DFT results

m-hafnium dioxide, Ba_Hf–Ta_Hf complex, net spin 0 μB at charge +1 and 1 μB at charge 0 by HISS (remark: one charge is never the lowest (negative U); this method missed its lab check) -> (1+/0) level relative to the valence band maximum 2.06 eV, donor ionization energy (1+/0) 4.52 eV
4H-carborundum, Ti_Si–F_i complex, 4H polytype, charge 0, spin 1/2, on the quasi-cubic site of Si, about Cs symmetry, nucleus: Ti with 1 F at 1.87 Å, 4 C at 1.99 to 2.20 Å and 3 Si at 2.53 to 2.58 Å, part of the defect and with the most spin by DD-PBE0 on HSE06 geometries (remark: transition-metal guests' couplings missed their lab check; this charge is never the stable one; the orbital term is left out, and may be large) -> axial component of the ⁴⁷Ti hyperfine tensor, (A∥ − a_iso)/2 10.1 MHz
lone niobium atom on a free-standing one-layer 1T-PtSe2 membrane with two Se vacancies, one in each face and as near each other as possible by r2SCAN+rVV10 (remark: not checked against measurements; may not be converged; a trap on the path costs more to leave) -> permeation barrier across the sheet, referenced to the landing site 0.97 eV
cubic diamond (carbon), Mg_C–V_C complex, in its lowest form at each charge by r2SCAN meta-GGA -> lowest diagonal component of the elastic dipole tensor in its principal axes, for charge state -2 and a Fermi level at the valence band edge (positive if it swells the crystal) 0.7 eV, intermediate principal value of the elastic dipole tensor (positive = expansive) for charge state -2, Fermi level at the VBM 26.8 eV, largest eigenvalue of the defect force-dipole tensor at charge -2, with the Fermi level at the valence band edge (positive when the defect expands the lattice) 26.8 eV
a-GaZnO (Ga:Zn = 1:5), Zn atom (neighbours O at 1.92, 2.00, 2.14 and 2.41 Å; H at 1.61 Å; nearest metal Zn at 2.92 Å; 1.61 Å from the defect) at interstitial H (charge -1; as H on metal; nearest metals Zn at 1.6 Å, Zn at 1.6 Å, Zn at 2.8 Å, Zn at 2.9 Å and Zn at 3.2 Å) by r2SCAN meta-GGA (remark: not checked against measurements; a learned potential made the glass; usually not the lowest form at this charge; includes a lasting rearrangement of the glass; without the cell's charged background, about 0.2 eV higher per unit of positive charge; with the core hole its sign may differ) -> initial-state Zn 1s core-level shift (CLS) from the mean Zn binding energy in the defect-free film 0.06 eV, change in the atom's initial-state Zn 1s binding energy on introducing the defect 0.14 eV
a-GaZnO (Ga:Zn = 1:1), O atom (bonded to 1 Ga and 2 Zn at 1.84 to 1.95 Å), defect-free, quenched sample 5 by r2SCAN with semicore states (remark: such values missed their lab check; a learned potential made the glass) -> ¹⁷O quadrupole coupling constant (C_Q) 5.34 MHz
disilicon dinitride oxide, N recoil, sinoite structure, axes c < b < a, bonded to 3 Si, 200-atom cell at 0 K, kicked along [-0.82 0.89 1], 38° from pointing at a bonded neighbour, on a line that passes 1.0 Å from the O atom 2.5 Å ahead, one trajectory after a recoil of 20.6 eV by r2SCAN molecular dynamics -> E_kin of the PKA at 2.67 fs 17.02 eV, E_kin of the PKA at 4.02 fs 13.27 eV, E_kin of the PKA at 5.46 fs 10.51 eV, E_kin of the PKA at 7.96 fs 9.71 eV, E_kin of the PKA at 11.8 fs 7.43 eV, E_kin of the PKA at 17.15 fs 4.05 eV
the gas-phase dissociation BMe2(NiPr2) → BMe(NiPr2) + CH3 by B2GP-PLYP-D3(BJ)//ωB97X-D3(BJ) (remark: not checked against measurements) -> 0 K bond dissociation energy 4.12 eV